{"compound": "Pd5P8S2", "space_group": "P21/c, #14", "method": "HSE06", "theoretical energy gap [eV]": 1.32}
{"compound": "MnCoAs", "space_group": "F-43m, #216", "method": "PBEsol", "electrical resistivity due to phonon scattering at 300 K along the least resistive direction [μΩ cm]": 46.00, "mean spin polarisation of the phonon-limited current [%]": 100, "magnitude of the mean spin polarization P of the phonon-limited conductivity [%]": 100, "largest phonon-limited transport spin polarisation along any direction [%]": 100}
{"compound": "Cs4KNiO4", "space_group": "P21/c, #14", "method": "r²SCAN+U", "remark": "the magnetic order is undecided", "maximum atomic magnetic moment μ_max [μ_B]": 1.82, "saturation magnetization [T]": 0.13, "FM stabilisation energy against the most favourable competing order [meV per magnetic atom]": 0.0}
{"compound": "MgAl2SiN4", "space_group": "Cmc21, #36", "method": "r2SCAN", "theoretical minimum direct band gap [eV]": 4.40}